Calculated properties

According to r2SCAN on r2SCAN+rVV10 geometries, intact adsorbed OH on amorphous SiO2 with 4.1 OH per nm² (coverage 0.69 per nm²) (remark: one small patch, and a learned potential made the glass; the surface is metastable, as it has a lower form; a bond of the surface opens) has a vacuum level with the adsorbate relative to that of the adsorbate-free surface of -0.08 eV.

At the r2SCAN on r2SCAN+rVV10 geometries level, intact adsorbed HfCp2Me2 on hydroxylated monoclinic HfO$_2$(-111) surface (2.3 terminal OH/nm², 2.3 bridging OH/nm²) (areal coverage of 0.76 per square nanometer) shows a vacuum level with the adsorbate relative to that of the adsorbate-free surface of -0.91 eV.

At the r2SCAN on r2SCAN+rVV10 geometries level, reacted H2O2 (split into 2 × OH (on Si)) on clean (0001) surface of β-Si$_3$N$_4$ (areal coverage of 0.67 per square nanometer) (remark: the surface is metastable, as it has a lower form; other products may be lower) shows a vacuum level with the adsorbate relative to that of the adsorbate-free surface of 0.40 eV.

According to r2SCAN on r2SCAN+rVV10 geometries, the adsorbed product of the step O-ZnMe* + H2O → O-Zn(OH)* + CH4 (earlier: ZnMe2 binds at O-H and loses Me as CH4) on hydroxylated w-ZnO(0001) with a bridging OH coverage of 5.6 nm⁻² (areal coverage of 0.92 per square nanometer) (remark: the slab has an unscreened polarization field; the product may have lower forms) has a vacuum level with the adsorbate relative to that of the adsorbate-free surface of 0.85 eV.